Calculated properties

Compound & Case & Functional & Remark & Result \\
\hline
clean Ru(0001) & bis(cyclopentadienyl)ruthenium adsorbed on a full inhibitor layer of ethanol (bound by EtOH → C2H5O* + ½ H2; 5.7 per nm²), simulation cell cross-section 1.57 nm² & optB88-vdW//r2SCAN+rVV10 & not checked against measurements & non-dissociative adsorption energy (negative if bound) -0.65 eV \\
hydroxylated monoclinic HfO2(-111), with 2.3 terminal OH and 2.3 bridging OH per nm² & bis(ethylcyclopentadienyl)ruthenium adsorbed on a full inhibitor layer of (dimethylamino)trimethylsilane (bound by SiMe3(NMe2) + H* → SiC3H9* + C2H7N; 3.1 per nm²), less one molecule per cell,, 1.31 nm² cell & transition-state theory on optB88-vdW//r2SCAN+rVV10 & not checked against measurements; the reference layer relaxed to a lower form; with estimated vibrations & k_B T² d ln k_des/dT for molecular desorption at 250 °C 0.72 eV; lg(k_des/s⁻¹), molecular desorption, T = 150 °C 9.7; lg(k_des/s⁻¹), molecular desorption, T = 250 °C 11.3; lg(k_des/s⁻¹), molecular desorption, T = 350 °C 12.4 \\
amorphous Si3N4 with 4.3 NH2 and 4.3 NH per nm², carrying the product of N-H* + Ru(cymene)(chd) → N-Ru(cymene)(chd·H)* & reaction Ru(cymene)(chd·H)* + H2 → RuH(cymene)* + chd·H2, simulation cell cross-section 1.16 nm² & r2SCAN+rVV10 & not checked against measurements; its edge-sharing tetrahedra may be unusually reactive; one patch of a glass that a learned potential made; the reference surface relaxed to a lower form; the slab has a lower form; the surface rearranged as it relaxed & ΔE_rxn (separated reactants → separated products) 1.19 eV \\
amorphous WO3 with 4.1 OH per nm² (a model of tungsten's native oxide), carrying the product of O-H* + RuCpEt(CO)2 → O-Ru(C5H5)(CO)2* + C2H6 & reaction Ru(C5H5)(CO)2* + H2 → RuH(CO)2* + CpH, 1.46 nm² cell, gas at 10 Pa & transition-state theory on rev-vdW-DF2//r2SCAN+rVV10 & not checked against measurements; a lower path may exist; one patch of a glass that a learned potential made; the precursor's own reaction is doubtful & base-10 logarithm of the unimolecular rate constant from the adsorbed state in s⁻¹ at 250 °C -4.1 \\
O-terminated TiN(111) with 1 ML O on the sites of the next N layer and H on 1/3 of the O atoms & reaction O-H* + HfCl4 → O-HfCl3* + HCl at a full inhibitor layer of 3-hexyne (bound by hexyne + H* → C6H11*; 3.1 per nm²), 1.62 nm² periodic slab, gas held at 10 Pa & transition-state theory on optB88-vdW//r2SCAN+rVV10 & not checked against measurements; from a constrained structure, not a true saddle; the separated products may be too high; the true top may be higher; with estimated vibrations & base-10 logarithm of the per-site net rate in s⁻¹ at 150 °C, assuming no competing reactions -15.1; base-10 logarithm of the per-site net rate in s⁻¹ at 250 °C, assuming no competing reactions -12.6; base-10 logarithm of the per-site net rate in s⁻¹ at 350 °C, assuming no competing reactions -10.8 \\
bare cubic TaN(100), distorted & MoO2Cl2 adsorbed on a full inhibitor layer of pyridine (bound by pyridine → C5H4N* + ½ H2; 5.2 per nm²), less one molecule per cell,, 1.54 nm² cell & optB88-vdW//r2SCAN+rVV10 & not checked against measurements; its electronic state is in doubt; the ideal slab's distortion is peculiar to this cell & non-dissociative adsorption energy (negative if bound) -3.31 eV \\
wurtzite-structure (B4) CoO(0001) with 5.7 bridging OH per nm², standing in for the native oxide of cobalt & reaction HfCl4 → HfCl3* + Cl* at a full inhibitor layer of butylphosphonic acid (bound by BuPO3H2 → PC4H10O3* + H*; 2.8 per nm²), less one molecule per cell,, 1.40 nm² periodic slab, gas held at 10 Pa & transition-state theory on HSE06-D3(BJ)//r2SCAN+rVV10 & not checked against measurements; from a constrained structure, not a true saddle; no saddle was found; with estimated vibrations & log10 of the site-normalised forward rate (s⁻¹) at 250 °C, reverse step neglected 4.1 \\
amorphous SiO2 with a surface F density of 4.1 nm⁻² & reaction Ru(PhEt)(Et-chd) → Ru(PhEt)* + Et-chd (Ru(PhEt)(Et-chd) = (1-ethyl-1,4-cyclohexadiene)(ethylbenzene)ruthenium), 1.45 nm² periodic slab, gas held at 10 Pa & transition-state theory on r2SCAN+rVV10 & this method missed its lab check on sticking probabilities; a higher saddle may lie on the way; a lower path may exist; a structure isn't fully relaxed; an unconfirmed saddle; an upper limit; crowded by its periodic images; one patch of a glass that a learned potential made; the slab has a lower form & base-10 logarithm of the per-site net rate in s⁻¹ at 150 °C, assuming no competing reactions -29.0; base-10 logarithm of the per-site net rate in s⁻¹ at 250 °C, assuming no competing reactions -22.4; base-10 logarithm of the per-site net rate in s⁻¹ at 350 °C, assuming no competing reactions -17.9; base-10 logarithm of the per-site net rate in s⁻¹ at 450 °C, assuming no competing reactions -14.7 \\